First-principles data

Pt_Si with additional H near the interface of HfO2/SiO2 on strained Si0.75Ge0.25(001) (strained to Si), 3.1 Å below interface 1 on the Si0.75Ge0.25 side, top SiO2/Si0.75Ge0.25(001) interface | hybrid DFT (HSE06) (remark: one site in one model; not checked against measurements) | thermodynamic charge-state transition energy (0/-1) from the valence band top of Si0.75Ge0.25 0.21 eV
regular Si-Si bond with added OH near the interface of SiO2 on Si0.75Ge0.25(001) strained to Si, d_int = 1.6 Å (in Si0.75Ge0.25, from interface #1) | DFT (r2SCAN) (remark: one site in one model; one charge is only metastable; a lower structure may be missing; its depth differs with its charge; the same calculation in HSE06 missed its lab check) | thermodynamic charge-state transition energy (+1/0) from the valence band top of Si0.75Ge0.25 0.99 eV | thermodynamic charge-state transition energy (+1/-1) from the valence band top of Si0.75Ge0.25 0.65 eV
interstitial H near the interface of pseudomorphic Si on Si0.75Ge0.25(001), in Si0.75Ge0.25, 2.7 Å from interface 1, bonds to 2 Si in charge state +1, to 1 Si in charge state -1 | HISS (remark: one site in one model; a metastable level in HSE06; the same calculation in HSE06 missed its lab check) | thermodynamic charge-state transition energy (+1/0) from the valence band top of Si0.75Ge0.25 0.96 eV | thermodynamic charge-state transition energy (0/-1) from the valence band top of Si0.75Ge0.25 0.70 eV